Calculated properties

crystal, space group, case, method, remark, result
NO adsorbate on F-modified α-cristobalite SiO2(101) (F: 4.9 nm⁻²), -, "molecular adsorption, coverage 0.61 nm⁻²", HSE06-D3//r2SCAN+rVV10, not checked against measurements, "adsorption energy, defined as E(adsorbate/surface) − E(surface) − E(free adsorbate) -0.15 eV"
zircon (ZrSiO4), -, "v(O) defect, charge +1, spin 1/2, about Cs symmetry, nucleus: O with 1 Si at 1.61 Å and 2 Zr at 2.23 to 2.24 Å, 1.61 Å from the atom with the most spin", PBEsol on HSE06 geometries, this charge is never the stable one, isotropic hyperfine parameter a for ¹⁷O -43.3 MHz; ¹⁷O anisotropic HFCC A_aniso (A∥ = A_iso + 2A_aniso) -12.9 MHz; ¹⁷O quadrupole coupling constant 3.31 MHz; Voronoi atomic spin population ρ 0.084 electrons
"CH3CH(CH3)OH* → CH3CH(CH2)OH* + H*, Ir(111), 2.5 Me-amd nm⁻² precoverage", -, "1.61 nm² cell, Me-amd: N,N'-dimethylacetamidinate", optB88-vdW//rev-vdW-DF2, the same calculation in rev-vdW-DF2 missed its lab check on clean surfaces' barriers, "ETS − EIS, with the adsorbed reactant as initial state 1.16 eV"
"hydroxylated monoclinic HfO2(-111), with 2.3 terminal OH and 2.3 bridging OH per nm²", -, "C atom (in C2H7N, which has no bond to the surface; bonded to 3 H and N; one of 2 alike) of reacted Hf(NMe2)4 (split into C6H18HfN3 (on Hf and O) and C2H7N (with H from the slab, with no bond to the surface)), coverage 0.76 per nm²", PBEsol ΔSCF on r2SCAN+rVV10 geometries, not checked against measurements; other products may be lower, "C 1s binding-energy shift relative to gas-phase Hf(NMe2)4 (C bonded to 3 H and N), averaged over 8 atoms of this kind -0.18 eV"
4H-SiC, "P63mc, hexagonal", "defect pair of a vanadium atom occupying a silicon lattice site and a phosphorus atom occupying a silicon lattice site, 4H polytype, charge 0, spin 1, on the quasi-cubic site of Si and the quasi-cubic site of Si, about C1 symmetry, nucleus: Si with 4 C at 1.85 to 1.90 Å, 3.04 Å from the atom with the most spin", PBEsol on HSE06 geometries, -, Voronoi atomic spin population ρ 0.011 electrons
ordered Sc0.125Al0.875N, "Cm, monoclinic", "Ba(Al) defect, chemically ordered alloy, 2a site, 4 N neighbors, mean bond length 1.91 Å", r2SCAN meta-GGA, -, "nearest-neighbour distance dNN of Ba (neighbour: N), charge 0 2.38 Å; displacement of Ba from the lattice site in charge state 0 0.18 Å; nearest-neighbour distance dNN of Ba (neighbour: N), charge -1 2.44 Å; displacement of Ba from the lattice site in charge state -1 0.10 Å"
gas-phase formation of BI3 and HCl from BClI2 and HI by protonolysis, -, -, transition-state theory with Eckart tunneling on ωB97M-V//ωB97X-D3(BJ), this method missed its lab check on rates, "log10 rate constant (cm3 molecule-1 s-1, 100 °C, high-P limit) -28.4; log10 rate constant (cm3 molecule-1 s-1, 200 °C, high-P limit) -25.3; log10 rate constant (cm3 molecule-1 s-1, 300 °C, high-P limit) -23.2; log10 rate constant (cm3 molecule-1 s-1, 400 °C, high-P limit) -21.7"
the first transition state in the aqueous cleavage of the Si-N bond of Si(OH)3-NHSi(NH2)3 (a cluster model of silicon nitride) by HF with H3O⁺, -, "3 further explicit waters, etchant at 1 mol/L, its parts already together, associative path; at this point: Si-F forms", B3LYP-D4/C-PCM, -, internuclear distance of the scissile Si–N bond to the leaving group 1.742 Å; magnitude of the imaginary vibrational frequency 126 cm⁻¹; internuclear distance of the nascent Si–F bond 2.223 Å; angle between the incoming and leaving groups at the reaction center 80 °